DFT results

- H/Si(110) surface, H-covered everywhere but the reaction site, reaction SiH2Cl2(g) → SiHCl2* + H* (dissociative adsorption; SiHCl2 goes to the Ge atom and H to the Si atom) at two bonded surface atoms (bare Si and bare Ge), surface cell area 1.25 nm²: r²SCAN+rVV10 R(Si-Ge) in the transition-state geometry, new bond 2.85 Å, R(H-Si) in the transition-state geometry, new bond 1.61 Å, d(Si–H) at the TS (bond cleaved) 1.74 Å, lower bound on ν_imag at the transition state 96 cm^-1
- Cl-covered Ge(111), reaction SiCl2(g) + Cl* → SiCl3* (insertion in a surface bond) at a surface Ge atom, surface cell area 1.25 nm²: r²SCAN+rVV10 R(Si-Ge) in the transition-state geometry, new bond 3.00 Å, R(Si-Cl) in the transition-state geometry, new bond 2.40 Å, d(Ge–Cl) at the TS (bond cleaved) 2.31 Å, lower bound on ν_imag at the transition state 99 cm^-1
- clean Ge(001)-(2×1) surface, reaction Si2H6(g) → Si2H5* + H* (dissociative adsorption; Si2H5 goes to the Ge atom and H to the Ga atom) at the two atoms of one dimer (bare Ge and bare Ga), surface cell area 2.56 nm²: r²SCAN+rVV10 R(Si-Ge) in the transition-state geometry, new bond 2.79 Å, R(H-Ga) in the transition-state geometry, new bond 1.71 Å, d(Si–H) at the TS (bond cleaved) 1.69 Å, lower bound on ν_imag at the transition state 195 cm^-1
- clean Ge0.875Sn0.125(001)-(2×1) with ain-plane = a_Ge (ε = −1.9%), reaction SiH4(g) → SiH3* + H* (dissociative adsorption) at the two atoms of one dimer (bare Ge and bare Ge), surface cell area 2.56 nm²: r²SCAN+rVV10 (remark: one random arrangement of the alloy) R(Si-Ge) in the transition-state geometry, new bond 2.73 Å, R(H-Ge) in the transition-state geometry, new bond 1.65 Å, d(Si–H) at the TS (bond cleaved) 1.80 Å, lower bound on ν_imag at the transition state 320 cm^-1